First-principles data

compound & case & functional & remark & trap energy E$_{T}$ − E$_{V}$ for the +1/-1 transition, with respect to the a-Al$_{2}$O$_{3}$ valence band [eV] \\
\hline
H interstitial near the amorphous Al$_{2}$O$_{3}$/amorphous SiO$_{2}$ interface & 2.5 Å into the amorphous Al2O3 from interface 2, bonded to 1 O at charge +1, bonded to 2 Al at charge -1 & TASK & one site in one model; its depth differs with its charge; the same calculation in HSE06 missed its lab check & 2.81 \\